| Formula | Symmetry | Theory | Remark | ω_max(Γ) [cm^-1] |
|---|---|---|---|---|
| MgMnAu₂ | Fm3̄m, no. 225 | PET-OMat-S (machine-learned potential) | without LO-TO splitting | 240 |
| Rh₅NiIn₆ | P2/m, no. 10 | DFT (PBEsol) | without LO-TO splitting | 207 |